Simulation summary

At the HSE06 ΔSCF on r²SCAN+rVV10 geometries level, a surface Ga atom (bonded to 3 N and 2 F; 1.8 Å below the surface's top heavy atom; one of 3 alike) of F-covered GaN(0001) (3 F per 4 topmost Ga) (remark: its lab check passed, but had no case like this; the slab has an unscreened polarization field; the slab's own field lowers the top's lines by roughly 0.2 eV against the substrate's) shows a Ga 2p3/2 core-level shift with respect to the substrate line of 0.78 eV. According to r²SCAN ΔSCF on r²SCAN+rVV10 geometries, a surface Ga atom (bonded to 4 O, and to F of the adsorbate; 0.9 Å below the adsorbate-free surface's top heavy atom) beside reacted XeF2 (split into Xe (on Zn) and 2 × F (on Ga)) on bare amorphous InGaZnO<sub>4</sub> substrate (0.86 nm⁻² coverage) (remark: its lab check passed, but had no case like this; one small patch, and a learned potential made the glass; other products may be lower) has a Ga 2p3/2 core-level shift with respect to the substrate line of 0.76 eV, an initial-state contribution to the Ga 2p3/2 core-level shift relative to the substrate peak of -0.01 eV and a final-state contribution to the Ga 2p3/2 core-level shift relative to the substrate peak of 0.77 eV. According to r²SCAN ΔSCF on r²SCAN+rVV10 geometries, a Ga atom (in GaHO; bonded to O, and to 4 O of the surface) of the adsorbed product of the step (O)2GaEt* + H2O → (O)2Ga(OH)* + C2H6 (earlier: GaEt3 binds at O-H and loses Et as C2H6, then the grafted group loses Et as C2H6 to another O-H) on hydroxylated β-Ga<sub>2</sub>O<sub>3</sub>(010) at a terminal OH coverage of 5.8 nm⁻² and a bridging OH coverage of 5.8 nm⁻² (0.73 nm⁻² coverage) (remark: its lab check passed, but had no case like this; the product may have lower forms) has a Ga 2p3/2 core-level shift with respect to the substrate line of -0.05 eV, an initial-state contribution to the Ga 2p3/2 core-level shift relative to the substrate peak of -0.43 eV and a final-state contribution to the Ga 2p3/2 core-level shift relative to the substrate peak of 0.38 eV. At the HSE06 ΔSCF on r²SCAN+rVV10 geometries level, a surface Ga atom (bonded to 3 As and S; 1.5 Å below the surface's top heavy atom; one of 8 alike) of GaAs(100)-(2×2), ending in As-S pairs (remark: its lab check passed, but had no case like this) shows a Ga 2p3/2 core-level shift with respect to the substrate line of 0.23 eV. According to RPBE ΔSCF on r²SCAN+rVV10 geometries, a Ga atom (in CH3Ga; bonded to C, and to 3 Ir of the surface) of reacted GaMe3 (split into CH3Ga (on Ir) and 2 × CH3 (on Ir)) on Ir(111)-(2×2) with 0.25 ML of O in fcc sites (0.98 nm⁻² coverage) (remark: not checked against measurements; other products may be lower) has a core-level Ga 2p3/2 binding-energy shift (relative to Ga bonded to 3 C in gaseous GaMe3, after adding the adsorbate-free surface's work function) of -1.11 eV.